Computed values

Crystal & Symmetry & Case & Functional & Remark & Result \\
\hline
bare W(110) slab & - & O atom (bonded to C, and to 2 W of the surface; one of 2 alike) of intact adsorbed CoCp(CO)2, coverage 0.88 × 10¹⁴ cm⁻² & r2SCAN ΔSCF on r2SCAN+rVV10 geometries & its lab check passed, but had no case like this; at best metastable, as a reacted form is lower & O 1s binding energy (referenced to the Fermi level, calibrated to one measured line) 531.27 eV \\
gaseous GaMe(OSiMe3) & - & name: methyl(trimethylsiloxo)gallium & G0W0@ωB97X-D3(BJ)//ωB97X-D3(BJ) & not checked against measurements & IE of occupied level 7, numbered from the top with degenerate levels merged 12.1 eV; IE of occupied level 8, numbered from the top with degenerate levels merged 13.4 eV; IE of occupied level 9, numbered from the top with degenerate levels merged 13.8 eV; IE of occupied level 10, numbered from the top with degenerate levels merged 14.2 eV; IE of occupied level 11, numbered from the top with degenerate levels merged 14.5 eV; IE of occupied level 12, numbered from the top with degenerate levels merged 16.3 eV \\
wurtzite GaN & P6_3mc & V_N–Fe_Ga complex, net spin moment: 4 μB for charge +2, 5 μB for charge +1 & HSE06 + one-dimensional multiphonon theory & such values missed their lab check badly, and real capture can be far faster & σ_p (direct multiphonon, 300 K, q = +1) 4.4e-18 cm²; σ_p (direct multiphonon, 150 K, q = +1) 1e-18 cm²; σ_p (direct multiphonon, 450 K, q = +1) 7.9e-18 cm²; hole capture coefficient C_p at room temperature by direct multiphonon capture, initial charge state +1 4.4e-11 cm³/s; apparent activation energy E_σ for hole capture at charge +1, from the cross-section near 300 K 0.04 eV \\
In-Zn-O in the amorphous phase (In:Zn at. ratio 1:5) & - & Zn atom (bonded to 4 O; 3.78 Å from the defect) at an O vacancy holding two H (charge +2; as one H on metal and a hydroxyl; the missing O was bonded to 2 In and 2 Zn; nearest metals Zn at 1.9 Å, Zn at 1.9 Å, In at 2.6 Å, In at 2.9 Å and Zn at 3.3 Å) & HSE06 on r2SCAN geometries & such values missed their lab check; a learned potential made the glass & ⁶⁷Zn C_Q 14.6 MHz \\
β-Si3N4(0001) with 6.0 NH2 and 6.0 NH per nm² & - & reaction N-Zr(NEtMe)3* + N2H4 → N-Zr(NEtMe)2(NHNH2)* + HNEtMe (co-reactant's ligand exchange; following N-H* + Zr(NEtMe)4 → N-Zr(NEtMe)3* + HNEtMe; the grafted Zr is bonded to one NH and one NH2 of the surface), 1.50 nm² cell & r2SCAN+rVV10 & this method missed its lab check on barriers & E_a (from the adsorbed state) 1.21 eV; barrier height measured from the separated reactants 0.35 eV; ΔE‡_rev (adsorbed products → TS) 0.24 eV \\
the reaction SiH2I2* → SiH2I* + I* on Si-terminated tetragonal WSi2(112) precovered with 4.8 CH3 per nm² & - & 1.24 nm² cell & rev-vdW-DF2 & the barrier may be too high, as the path starts above the reactants' lowest state; the surface itself rearranges; the layer rearranges into a higher form than its reference, and a lower one may exist & Si–I distance in the transition state, breaking bond 2.63 Å; abs(ν_imag) at the TS, rigid slab 68 1/cm; Q_ads^TS (Bader, net) -0.24 e; ZPE(TS) − ZPE(reactant state) -0.03 eV \\
α-cristobalite SiO2(101) with 4.9 single silanols per nm² & - & W atom (in Cl3HSW; bonded to 3 Cl and S, and to O of the surface) of the adsorbed product of the step O-WCl4* + H2S → O-WCl3(SH)* + HCl (earlier: WCl5 binds at O-H and loses Cl as HCl), coverage 0.61 per nm² & r2SCAN on r2SCAN+rVV10 geometries & the product may have lower forms & ground-state Bader charge of W 2.24 e; Q_Bader of W (final state, incl. core-hole charge) 1.98 e; ground-state spin moment localized on W 0.79 μ_B; W local magnetic moment (spin part, with core hole) 0.72 μ_B; screening electrons gained by the adsorbate with the core hole (Bader count, which overstates charge transfer) 0.29 \\
InMe3 adsorbed on fluorinated α-Al2O3(0001), with 5.1 terminal F and 5.1 bridging F per nm² & - & undissociated, 0.73 molecules/nm² & RPBE-D3//r2SCAN+rVV10 & not checked against measurements; partly dissociated, with a bond stretched by over 18%; at best metastable, as a reacted form is lower in r2SCAN+rVV10; a bond of the surface opens & adsorption energy E_ads (negative = exothermic) -1.12 eV \\
In-Zn-O in the amorphous phase (In:Zn at. ratio 5:1) & - & O atom (of those within 4 Å) whose 1s level changes most at an O vacancy (charge 0) & r2SCAN ΔSCF & not checked against measurements; a learned potential made the glass; most sites may ionize in a larger cell; some sites aren't minima in HSE06; some sites include a lasting rearrangement of the glass & O 1s core-level binding energy shift relative to the O average in the defect-free film, averaged over the 8 sites bonded to 3 In and 1 Zn 0.30 eV; mean O 1s core-level binding-energy shift over the 4 sites bonded to 4 In (relative to the O mean in the defect-free film) 0.21 eV \\
C2H5* splitting into CH3* and CH2* on the (110) facet of D0₂₃-ZrAl3, Al-terminated & - & - & optB88-vdW//rev-vdW-DF2 & the same calculation in rev-vdW-DF2 missed its lab check & transition-state energy relative to the adsorbed reactant 1.78 eV \\
wurtzite AlN & P6_3mc & Zr_Al–Ti_Al complex, charge -1, spin 1/2, about Cs symmetry, nucleus: N with 2 Al at 1.80 Å, 1 Ti at 2.05 Å and 1 Zr at 2.09 Å, 2.09 Å from the atom with the most spin & PBEsol on HSE06 geometries & the ground state is unsure & isotropic ¹⁴N hfcc -1.89 MHz; nitrogen-14 anisotropic hyperfine parameter (A∥ − a)/2 1.09 MHz; C_Q(¹⁴N) -0.92 MHz; N↑ − N↓ in the atom's Voronoi cell 0.036 electrons \\
c-In2O3 & - & O_i–H_i complex, net spin moment: 1 μB for charge 0, 0 μB for charge -1 & DD-r2SCAN & one charge is never the lowest (negative U); the host also self-traps holes; such values missed their lab check & E_em for hole capture at q = -1 (vertical, if radiative) 0.89 eV \\
Si2CN4 & Aea2 & point defect W_C & r2SCAN with HSE06 band edges & a charge may not be stable; a further charge may be stable; the carriers may be the host's own & lowest stable charge state -4 e \\
Si dangling bond (backed by three O) with added Br near the interface of SiO2 on Si0.75Ge0.25(001) strained to Si & - & 3.6 Å from interface 2 on the amorphous SiO2 side & HSE & one site in one model; the site was built around H, so may be tight; a lower structure may be missing; not checked against measurements & ΔE(passivation) with Br2 molecules as the source or sink of atoms, for ε_F at midgap in Si0.75Ge0.25 (negative values exothermic) -3.06 eV; ΔE_pass for HBr → 1/2 H2 passivation (exothermic < 0), E_F at midgap of Si0.75Ge0.25 -2.51 eV \\
In-Ga-O in the amorphous phase (In:Ga at. ratio 3:1) & - & In atom (neighbours O at 2.11, 2.12, 2.14, 2.17, 2.21 and 2.57 Å; nearest metal In at 3.22 Å; 2.6 Å from the defect) at interstitial H (charge +1; as a hydroxyl; nearest metals Ga at 2.4 Å, In at 2.6 Å, In at 2.7 Å, In at 2.8 Å and In at 3.1 Å) & HSE06 ΔSCF on r2SCAN geometries & not checked against measurements; a learned potential made the glass; without the cell's charged background, about 0.2 eV higher per unit of positive charge & In 3d XPS binding energy shift vs. the mean over In atoms in the defect-free film 0.22 eV \\
Hf(NH3)Cl3* fragmentation step giving HfCl3* + NH3* on a HfN(100) slab with an Hf/N mixed termination & - & - & harmonic transition-state theory on RPBE//rev-vdW-DF2 & - & log10 of the forward rate coefficient in s⁻¹ at 200 °C 5.8; log10 of the forward rate coefficient in s⁻¹ at 300 °C 6.9; log10 of the forward rate coefficient in s⁻¹ at 400 °C 7.7; log10 of the site-normalized backward rate constant in s⁻¹ at unit coverages, 300 °C 8.9 \\